When Sc(TeO3)Cl (space group Pnma) is calculated with r2SCAN, the Cl 3p orbital occupancy per atom is 5.6, the VBM-referenced center of mass of the occupied Cl 3p partial DOS is -1.16 eV, the O 2p orbital occupancy per atom is 5.0 and the VBM-referenced center of mass of the occupied O 2p partial DOS is -2.28 eV.
We ran r2SCAN on Ti$_3$Se (space group #82) and found that its Ti 3d orbital occupancy per atom is 3.1, its band center ε_3d − E$_F$ of occupied Ti states is -1.41 eV, its Se 4p orbital occupancy per atom is 4.5 and its band center ε_4p − E$_F$ of occupied Se states is -5.99 eV.
When CaLaPt2In4 (space group Amm2) is calculated with r2SCAN, the La 5d orbital occupancy per atom is 2.2, the band center ε_5d − E$_F$ of occupied La states is -2.71 eV, the La 4f orbital occupancy per atom is 0.2, the band center ε_4f − E$_F$ of occupied La states is -1.97 eV, the Pt 5d orbital occupancy per atom is 9.0 and the band center ε_5d − E$_F$ of occupied Pt states is -3.44 eV.
When Zn$_3$Ga$_7$ (space group #12) is calculated with r2SCAN, the Zn 3d orbital occupancy per atom is 9.9, the band center ε_3d − E$_F$ of occupied Zn states is -7.79 eV, the Ga 4s orbital occupancy per atom is 1.3, the band center ε_4s − E$_F$ of occupied Ga states is -5.81 eV, the Ga 4p orbital occupancy per atom is 2.2 and the band center ε_4p − E$_F$ of occupied Ga states is -4.10 eV.
When Li$_5$Ce$_5$Si$_4$N$_{12}$ (space group #117) is calculated with r2SCAN, the Ce 5d orbital occupancy per atom is 1.4, the VBM-referenced center of mass of the occupied Ce 5d partial DOS is -4.35 eV, the Ce 4f orbital occupancy per atom is 1.2, the VBM-referenced center of mass of the occupied Ce 4f partial DOS is -0.58 eV, the Si 3p orbital occupancy per atom is 1.1 and the VBM-referenced center of mass of the occupied Si 3p partial DOS is -6.29 eV.
We ran r2SCAN+rVV10 on CsMnNpS3 (space group P21/m) and found that its Cs 5p orbital occupancy per atom is 6.0, its VBM-referenced center of mass of the occupied Cs 5p partial DOS is -9.40 eV, its Mn 3d orbital occupancy per atom is 5.4, its VBM-referenced center of mass of the occupied Mn 3d partial DOS is -3.70 eV, its Np 6d orbital occupancy per atom is 2.0 and its Np 5f orbital occupancy per atom is 4.2.
When Ta2Mn5AlB2 (space group P4/mbm) is calculated with r2SCAN, the Ta 5d orbital occupancy per atom is 4.0, the band center ε_5d − E$_F$ of occupied Ta states is -2.93 eV, the Mn 3d orbital occupancy per atom is 5.9, the band center ε_3d − E$_F$ of occupied Mn states is -2.41 eV, the Al 3p orbital occupancy per atom is 2.5 and the band center ε_3p − E$_F$ of occupied Al states is -3.58 eV.
We ran r2SCAN on strontium tantalum oxynitride (SrTaO$_2$N) (space group #9) and found that its Ta 5d orbital occupancy per atom is 2.5, its VBM-referenced center of mass of the occupied Ta 5d partial DOS is -4.27 eV, its O 2p orbital occupancy per atom is 5.1, its VBM-referenced center of mass of the occupied O 2p partial DOS is -3.69 eV, its N 2p orbital occupancy per atom is 4.3 and its VBM-referenced center of mass of the occupied N 2p partial DOS is -2.35 eV.
When Sr$_2$LaGaSe$_5$ (space group #36) is calculated with r2SCAN+rVV10, the Se 4p orbital occupancy per atom is 4.9 and the VBM-referenced center of mass of the occupied Se 4p partial DOS is -1.59 eV.
When Ta2Rh6B (space group Fm-3m) is calculated with r2SCAN, the Ta 5d orbital occupancy per atom is 3.6, the band center ε_5d − E$_F$ of occupied Ta states is -3.59 eV, the Rh 4d orbital occupancy per atom is 8.2, the band center ε_4d − E$_F$ of occupied Rh states is -3.42 eV, the B 2p orbital occupancy per atom is 2.4 and the band center ε_2p − E$_F$ of occupied B states is -5.60 eV.
When AlCrWO6 (space group P-31c) is calculated with r2SCAN+U, the Al 3p orbital occupancy per atom is 0.6, the VBM-referenced center of mass of the occupied Al 3p partial DOS is -4.68 eV, the Cr 3d orbital occupancy per atom is 4.0, the VBM-referenced center of mass of the occupied Cr 3d partial DOS is -2.11 eV, the W 5d orbital occupancy per atom is 2.9 and the VBM-referenced center of mass of the occupied W 5d partial DOS is -4.97 eV.
We ran r2SCAN on SrLaPd$_4$Sn$_2$ (space group #187) and found that its Sn 5s orbital occupancy per atom is 1.4, its band center ε_5s − E$_F$ of occupied Sn states is -7.86 eV, its Sn 5p orbital occupancy per atom is 3.0 and its band center ε_5p − E$_F$ of occupied Sn states is -2.78 eV.
We ran r2SCAN+rVV10 on CsCoTiSe3 (space group P21/m) and found that its Cs 5p orbital occupancy per atom is 6.0, its VBM-referenced center of mass of the occupied Cs 5p partial DOS is -9.32 eV, its Co 3d orbital occupancy per atom is 7.7, its VBM-referenced center of mass of the occupied Co 3d partial DOS is -2.39 eV, its Ti 3d orbital occupancy per atom is 2.7 and its VBM-referenced center of mass of the occupied Ti 3d partial DOS is -2.69 eV.
We ran r2SCAN+rVV10 on Tl2InPaCl8 (space group P2/m) and found that its Tl 6s orbital occupancy per atom is 1.9, its VBM-referenced center of mass of the occupied Tl 6s partial DOS is -3.49 eV, its Tl 6p orbital occupancy per atom is 0.7, its In 5s orbital occupancy per atom is 1.9, its VBM-referenced center of mass of the occupied In 5s partial DOS is -1.96 eV and its In 5p orbital occupancy per atom is 0.7.
We ran r2SCAN on NiZnGa (space group #38) and found that its Ni 3d orbital occupancy per atom is 8.9, its band center ε_3d − E$_F$ of occupied Ni states is -2.37 eV, its Zn 3d orbital occupancy per atom is 10, its band center ε_3d − E$_F$ of occupied Zn states is -7.59 eV, its Ga 4s orbital occupancy per atom is 1.4 and its band center ε_4s − E$_F$ of occupied Ga states is -6.90 eV.
We ran r2SCAN+rVV10 on CsKGeSe$_2$S (space group #12) and found that its Cs 5p orbital occupancy per atom is 6.0, its VBM-referenced center of mass of the occupied Cs 5p partial DOS is -7.67 eV, its K 3p orbital occupancy per atom is 6.0, its VBM-referenced center of mass of the occupied K 3p partial DOS is -13.08 eV, its Ge 4s orbital occupancy per atom is 1.2 and its VBM-referenced center of mass of the occupied Ge 4s partial DOS is -9.32 eV.
When Y6Si2SbSe3 (space group C2/m) is calculated with r2SCAN+rVV10, the Y 4d orbital occupancy per atom is 2.0, the band center ε_4d − E$_F$ of occupied Y states is -3.03 eV, the Si 3p orbital occupancy per atom is 3.3, the band center ε_3p − E$_F$ of occupied Si states is -1.72 eV, the Sb 5s orbital occupancy per atom is 1.5 and the band center ε_5s − E$_F$ of occupied Sb states is -9.73 eV.
When RhZnGe (space group #129) is calculated with r2SCAN, the Rh 4d orbital occupancy per atom is 8.5, the band center ε_4d − E$_F$ of occupied Rh states is -2.75 eV, the Zn 3d orbital occupancy per atom is 10, the band center ε_3d − E$_F$ of occupied Zn states is -7.40 eV, the Ge 4s orbital occupancy per atom is 1.5 and the band center ε_4s − E$_F$ of occupied Ge states is -8.71 eV.
When Tl$_2$Pb$_3$PaSe$_6$ (space group #12) is calculated with r2SCAN+rVV10, the Tl 6s orbital occupancy per atom is 1.9, the VBM-referenced center of mass of the occupied Tl 6s partial DOS is -5.06 eV, the Tl 6p orbital occupancy per atom is 1.0, the Pb 6s orbital occupancy per atom is 1.9, the VBM-referenced center of mass of the occupied Pb 6s partial DOS is -8.15 eV and the Pb 6p orbital occupancy per atom is 1.5.
We ran r2SCAN+rVV10 on KCeSiSe4 (space group P21) and found that its K 3p orbital occupancy per atom is 6.0, its VBM-referenced center of mass of the occupied K 3p partial DOS is -14.27 eV, its Ce 5d orbital occupancy per atom is 1.7, its Ce 4f orbital occupancy per atom is 1.2, its VBM-referenced center of mass of the occupied Ce 4f partial DOS is -0.25 eV and its Si 3p orbital occupancy per atom is 2.3.
We ran r2SCAN on Y2MgRu2 (space group Immm) and found that its Y 4d orbital occupancy per atom is 2.0, its band center ε_4d − E$_F$ of occupied Y states is -1.96 eV, its Ru 4d orbital occupancy per atom is 7.6 and its band center ε_4d − E$_F$ of occupied Ru states is -1.94 eV.
When Sc$_2$GaSi (space group #11) is calculated with r2SCAN, the Sc 3d orbital occupancy per atom is 1.8, the band center ε_3d − E$_F$ of occupied Sc states is -1.59 eV, the Ga 4s orbital occupancy per atom is 1.2, the band center ε_4s − E$_F$ of occupied Ga states is -6.60 eV, the Ga 4p orbital occupancy per atom is 2.6 and the band center ε_4p − E$_F$ of occupied Ga states is -2.57 eV.
We ran r2SCAN on rubidium tetrafluoroaurate(III) (RbAuF$_4$) (space group #140) and found that its Rb 4p orbital occupancy per atom is 6.0, its VBM-referenced center of mass of the occupied Rb 4p partial DOS is -7.30 eV, its Au 5d orbital occupancy per atom is 8.6, its VBM-referenced center of mass of the occupied Au 5d partial DOS is -2.61 eV, its F 2p orbital occupancy per atom is 5.6 and its VBM-referenced center of mass of the occupied F 2p partial DOS is -2.54 eV.
We ran r2SCAN on LaPd$_3$Al$_2$ (space group #191) and found that its Al 3p orbital occupancy per atom is 2.0 and its band center ε_3p − E$_F$ of occupied Al states is -3.35 eV.